1. amorphous Si2N2O with 1.7 NH2, 3.4 OH and 3.4 NH per nm², etch step (*N)(*O)2Si(NH2) + HF(g) + NH3(g) → (*N)(*O)SiF(NH2) + *OH + NH3(g) (HF breaking the Si-O back bond, with NH3 as the proton's relay), at the Si that starts bonded to O at 1.63, O at 1.64, N at 1.71 and N at 1.72 Å, whose 1.63 Å bond breaks, 1.18 nm² cell: HSE06-D3(BJ)//r2SCAN+rVV10 (remark: not checked against measurements; a better way to the gas may need less; its edge-sharing tetrahedra may be unusually reactive; one patch of a glass that a learned potential made; one site of one small amorphous model; the surface is metastable, as it has a lower form) E_des of the gaseous product 0.86 eV
2. the reaction Ir(acac)3* → Ir(CH3C(O)CC(CH3)O)(acac)2* + H* on Ir(211) precovered with 5.5 H per nm², 1.82 nm² cell, acac: acetylacetonate: optB88-vdW//rev-vdW-DF2 (remark: the same calculation in rev-vdW-DF2 missed its lab check on clean surfaces' barriers; any barrier to entering the layer is left out) transition-state energy relative to the gas-phase reactant -0.97 eV
3. gas-phase dissociative ionization e⁻ + PtF(acac) → Pt(acac) + F⁺ + 2 e⁻, acac: acetylacetonato: PBE0-D3(BJ)//ωB97X-D3(BJ) (remark: not checked against measurements) thermochemical reaction threshold ΔE(0 K) 21.84 eV
4. H_i point defect near the interface of a-Y2O3 on a-SiO2, d = 5.6 Å into a-Y2O3 (interface 2), coordination 1 O + 1 Y for charge +1 and 4 Y for charge -2: TASK (remark: one site in one model; a metastable level in HSE06; the H stays a proton, with its electrons on the stack's own atoms; the same calculation in HSE06 missed its lab check) thermodynamic charge-state transition energy (+1/0) measured from the valence band top of amorphous Y2O3 3.40 eV
5. gas-phase conversion of Rh(CH3O)2F4 to Rh(CH3O)3F3 via protonolysis by CH3OH with release of HF: ωB97M-V//ωB97X-D3(BJ) (remark: this method missed its lab check on transition metals' reaction enthalpies) ΔH_rxn at 298 K -52.2 kJ/mol, ΔrG(100 °C, 1 bar) -36.6 kJ/mol, ΔrG(200 °C, 1 bar) -32.7 kJ/mol, ΔrG(300 °C, 1 bar) -29.0 kJ/mol, ΔrG(400 °C, 1 bar) -25.5 kJ/mol
6. ZrCp(NMe2)3 adsorbed on bare bixbyite Y2O3(111), molecular adsorption, coverage 0.52 nm⁻²: r2SCAN+rVV10 length of the shortest adsorbate-to-surface N-Y bond 2.48 Å, length of the shortest adsorbate-to-surface Zr-O bond 2.05 Å, largest Zr-N bond length change upon adsorption 0.283 Å, largest C-N bond length change upon adsorption -0.022 Å, largest C-H bond length change upon adsorption 0.020 Å
7. diamond cubic Si (space group Fd-3m), Rh on Si's site, neutral, 1 unpaired electron, 1e20 defects/cm³, 300 K, relaxation-time approximation: HSE06 (partly with r2SCAN force constants) + T-matrix and Boltzmann transport (remark: the same calculation in r2SCAN missed its lab check; leaves out scattering by the defect's spin or reorientation; rough, as its electronic state depends on the k-points) frequency below which phonons contribute 50% of κL 4.5 THz, phonon mean free path ℓ at which the normalised accumulated κ is 50% 53 nm
8. NH2 adsorbed on Ru(10-15) precovered with 1.8 PhEt per nm², 1.69 nm² cell, PhEt: ethylbenzene: rev-vdW-DF2 (remark: this method missed its lab check on clean surfaces) formation energy relative to NH3(g) and H2(g) -1.07 eV
9. W/o-Hf0.5Zr0.5O2/W stack in short circuit ((001)-oriented Pca2_1 film, (110)-oriented metal), 8 cation planes thick, ordered alloy, bcc W strained to fit the film, abrupt single-domain model, polarization counted from cubic fluorite, with Mg in place of all the outermost cations and 1 O removed for each outermost cation at its top interface, polarized toward the top interface, planes counted from the interface that the polarization points away from: r2SCAN+rVV10 (remark: not checked against measurements; the film became distorted at an interface) mean QTAIM charge of the cations in cation plane 7 2.65 e, mean QTAIM charge of the cations in cation plane 8 1.70 e
10. amorphous InZnO_x (In/Zn = 5/1), O atom (neighbours In at 2.11 Å (which has 5 O), In at 2.14 Å (5 O), In at 2.20 Å (5 O); 3.22 Å from the defect) at an O vacancy (charge +2; the missing O was bonded to 3 In; nearest metals In at 2.3 Å, In at 2.5 Å, In at 3.0 Å, In at 3.6 Å and In at 3.7 Å): HSE06 ΔSCF on r2SCAN geometries (remark: not checked against measurements; a learned potential made the glass; includes a lasting rearrangement of the glass; without the cell's charged background, about 0.2 eV higher per unit of positive charge) ΔEB(O 1s) with respect to the pristine-film O average -0.11 eV
11. CHCHCHCH(ads) → CHCHCH(ads) + CH(ads) on Ni2Al3(10-11) with Al termination: rev-vdW-DF2 (remark: this method missed its lab check) activation energy from the adsorbed reactant 0.90 eV
12. amorphous In-Ga-Zn oxide (In:Ga:Zn = 3:1:2), In atom (bonded to 5 O; to 6 O without the defect; 3.13 Å from the defect) at an O vacancy with one H 2.8 Å away (charge -1; as H on metal; the missing O was bonded to 1 In, 1 Ga and 2 Zn; the metals nearest to the vacant site are Ga at 1.5 Å, In at 1.8 Å, Zn at 2.7 Å, Zn at 2.9 Å and Zn at 3.0 Å): r2SCAN (remark: not checked against measurements; a learned potential made the glass; it may ionize in a larger cell; metals trap two of the electrons, and in HSE06 such forms are almost never as stable as charge +1; without the cell's charged background, about 0.2 eV higher per unit of positive charge; with the core hole its sign may differ) ΔEB(In 1s, initial state) with respect to the pristine-film In average -0.04 eV, initial-state In 1s core-level binding energy shift relative to the same atom in the defect-free structure 0.03 eV
13. O_i point defect near the interface of a-Al2O3 on a-InGaZnO4, 5.0 Å deep in the amorphous Al2O3 measured from interface #2, number of bonds: 1 to O for charge +2 e, 3 to Al for charge -2 e: HSE06 (remark: one site in one model; a metastable level; the glass itself may hold the carrier; not converged with the cell's size; its depth differs with its charge; this method missed its lab check) thermodynamic charge-state transition energy (+2/+1) measured from the valence band top of amorphous InGaZnO4 0.95 eV, separation between the amorphous InGaZnO4 conduction-band edge and the +2/+1 trap level, EC − Et 1.67 eV, thermodynamic charge-state transition energy (+2/+1) measured from the valence band top of amorphous Al2O3 0.64 eV, separation between the amorphous Al2O3 conduction-band edge and the +2/+1 trap level, EC − Et 4.79 eV
14. earliest intermediate in the cleavage of the Si-Ge bond joining Si(OH)3 to GeH3 (a SiGe cluster model) by aqueous HF with H3O⁺, 3 further explicit waters, etchant at 1 mol/L, its parts already together, associative path; at this point: adduct: B3LYP-D4/C-PCM distance between the central Si and the leaving Ge 2.395 Å, length of the new Si-F bond 1.738 Å, angle between the newly bound group and the leaving group at the reaction center 89 °
15. rearranged form of amorphous SiO2 with OH, one impact of a neutral 25 eV Ar atom, incident along the normal, on a line that passes 1.06 Å from O 2.2 Å below the top and 1.50 Å from Si 2.4 Å below the top, slab at 0 K: r2SCAN molecular dynamics (remark: one trajectory, not a mean; a learned potential made the glass) max. Ar depth relative to the highest host atom (positive below, negative above) 3.45 Å, shortest distance reached between the projectile and any hydrogen atom 2.22 Å, shortest distance reached between the projectile and any oxygen atom 1.80 Å, shortest distance reached between the projectile and any silicon atom 1.91 Å
16. beta-gallium sesquioxide, substitutional Be on the Ga site adjacent to substitutional Cl on the O site, charge +2, on the O site with 3 Ga at 1.84 to 1.94 Å and the Ga site with 4 O at 1.84 to 1.87 Å, atom: Cl with 1 O at 1.69 Å, 1 Be at 2.31 Å and 1 Ga at 2.53 Å, part of the defect: r2SCAN (remark: the ground state's spin is unsure) ground-state q_Bader(Cl) 0.08 e
17. amorphous In-Ga oxide (In:Ga = 1:2), Ga atom (bonded to 4 O; 3.23 Å from the defect) at interstitial H (charge -1; as a hydroxyl; nearest metals Ga at 2.4 Å, Ga at 2.5 Å, Ga at 2.8 Å, In at 2.9 Å and In at 3.2 Å): r2SCAN (remark: not checked against measurements; a learned potential made the glass; metals trap two of the electrons, and in HSE06 such forms are almost never as stable as charge +1; includes a lasting rearrangement of the glass; without the cell's charged background, about 0.2 eV higher per unit of positive charge; with the core hole its sign may differ) ΔEB(Ga 1s, initial state) with respect to the pristine-film Ga average -0.57 eV, initial-state Ga 1s core-level binding energy shift relative to the same atom in the defect-free structure 0.02 eV
18. clean GaN(10-10), C atom (in C6H16NSi; bonded to H, 2 C and N; one of 2 alike) of reacted SiH3(NiPr2) (split into C6H16NSi (on Ga and N) and H (on Ga)), coverage 1.01 × 10¹⁴ cm⁻²: HSE06 ΔSCF on r2SCAN+rVV10 geometries (remark: its lab check passed, but had no case like this; other products may be lower) EB(C 1s) (adsorbate-free surface E_vac = 0, calibrated to one experimental line) 291.47 eV
19. CH3C(O)CHC(CH2)O/Rh(100) adsorption system: RPBE//rev-vdW-DF2 (remark: the same calculation in rev-vdW-DF2 missed its lab check) formation energy referenced to gas-phase CH4, H2O and H2 6.57 eV
20. diffusion of the interstitial N along the coincidence interface of Al3Sc(111) with O-terminated α-quartz SiO2(0001), matched at 3:4 surface cells, rotated by 30°, SiO2 strained by 1.7% and 1.7%: PBEsol (remark: the same calculation in r2SCAN missed its lab check; an idealized interface; a lower structure may exist) defect segregation energy with respect to bulk Al3Sc (negative = bound) -1.57 eV
21. reaction [Zn(C5H7O2)(H2O)4]⁺ + C5H7O2⁻ ⇌ [Zn(C5H7O2)2(H2O)2] + 2 H2O in aqueous solution, ligand, in any protonation state: acetylacetonate: PBE0-D3(BJ)/SMD//B3LYP-D4 with 12 explicit outer waters (remark: the same calculation in ωB97M-V/SMD missed its lab check; the method's mean absolute error on like measurements is 3.3 log units) log K for binding at 25 °C 5.9
22. interstitial F in the subsurface of Al/Ru-terminated RuAl(110), adsorbate density 5.3 F nm⁻² (4/cell), lowest-energy position of the weakest-bound atom for depths from 2.15 to 4.3 Å, remaining adsorbates on the surface: RPBE on rescaled rev-vdW-DF2 geometries (remark: the same calculation in rev-vdW-DF2 missed its lab check on pure metals; metastable, as a structure with a displaced host atom lies over 1 eV lower) relative energy vs. surface F 3.89 eV
23. amorphous In-Zn oxide (In:Zn = 1:3), O atom (bonded to 3 In and 1 Zn at 1.97 to 2.36 Å), defect-free, quenched sample 7: HSE06 on r2SCAN geometries (remark: such values missed their lab check; a learned potential made the glass) ¹⁷O QCC (C_Q) 4.27 MHz
24. one Se guest atom on suspended monolayer graphene with a V2 vacancy in which the 4 rim carbons are replaced by N: RPBE-D3(0) on r2SCAN+rVV10 geometries (remark: barely checked against measurements) Eb (most stable site, vs. free atom, positive when bound) 0.66 eV